We ran rev-vdW-DF2 on TaF3 adsorbed on the Si-terminated TaSi2(10-12) surface (remark: some starts fell apart, so it may be short-lived) and found that its shortest Ta–Si bond length between adsorbate and surface is 2.64 Å, its minimum Ta-Ta bond length between adsorbate and surface is 2.97 Å, its shortest F–Ta bond length between adsorbate and surface is 2.13 Å and its d_max(Ta-F) within the adsorbate is 2.11 Å.